At the r²SCAN level, V_O–C_Al in sapphire (Al2O3) (remark: C_Al–v_O(-4) can rearrange into a lower defect; C_Al–v_O(-4) may not be converged; C_Al–v_O can rearrange into a lower defect; the host may rearrange around C_Al–v_O(-4); the host may rearrange around C_Al(-3)) shows a pairing energy (> 0 is attractive) for (C_Al-V_O)⁴⁻ formed from C_Al³⁻ + V_O¹⁻ of 2.07 eV.

According to r²SCAN, W_Hf–Al_Hf in ordered Hf0.5Zr0.5O2 (Pc, #7) (alloy in an ordered configuration) (remark: some electrons of Al_Hf–W_Hf(-4) may be the host's own; Al_Hf–W_Hf(-4) may not be converged; some electrons of W_Hf(-3) may be the host's own) has a pairing energy (> 0 is attractive) for (Al_Hf-W_Hf)⁴⁻ formed from Al_Hf¹⁻ + W_Hf³⁻ of -0.18 eV.

According to r²SCAN, Ta_Hf–S_O in m-HfO2 (remark: some electrons of S_O–Ta_Hf(-2) may be the host's own; a level of S_O–Ta_Hf may be missing) has a pairing energy (> 0 is attractive) for (S_O-Ta_Hf)²⁻ formed from S_O¹⁻ + Ta_Hf¹⁻ of 0.58 eV.

At the HSE06 level, Ca_Zr–Ca_Zr in baddeleyite (ZrO2) (remark: the host may rearrange around Ca_Zr–Ca_Zr(-2); the host may rearrange around Ca_Zr(0)) shows a pairing energy (> 0 is attractive) for (Ca_Zr-Ca_Zr)²⁻ formed from Ca_Zr²⁻ + Ca_Zr⁰ of 0.80 eV.

At the r²SCAN level, Fe_Ga–Ca_Ga in β-Ga2O3 (C2/m, #12) shows a pairing energy (> 0 is attractive) for (Ca_Ga-Fe_Ga)¹⁺ formed from Ca_Ga⁰ + Fe_Ga¹⁺ of 0.96 eV, a pairing energy (> 0 is attractive) for (Ca_Ga-Fe_Ga)⁰ formed from Ca_Ga⁰ + Fe_Ga⁰ of 1.01 eV and a pairing energy (> 0 is attractive) for (Ca_Ga-Fe_Ga)¹⁻ formed from Ca_Ga¹⁻ + Fe_Ga⁰ of 0.09 eV.

At the HSE06 level, N_O–N_O in α-quartz SiO2 (remark: the host may rearrange around N_O–N_O(+2)) shows a pairing energy (> 0 is attractive) for (N_O-N_O)²⁺ formed from N_O¹⁺ + N_O¹⁺ of 1.77 eV.

At the HSE06 level, La_Hf–F_O in HfSiO4 (I4_1/amd, #141) (remark: the host may rearrange around F_O–La_Hf(-2); the host may rearrange around F_O(-1)) shows a pairing energy (> 0 is attractive) for Fermi energy at the conduction band edge of -0.03 eV.

According to HSE06, Zn_Al–Li_Al in 2H-AlN has a pairing energy (> 0 is attractive) for Fermi energy at the valence band edge of 0.04 eV, a pairing energy (> 0 is attractive) for Fermi energy at mid-gap of -1.17 eV, a pairing energy (> 0 is attractive) for Fermi energy at the conduction band edge of -1.17 eV and a pairing energy (> 0 is attractive) for neutral pair from neutral constituents of 0.33 eV.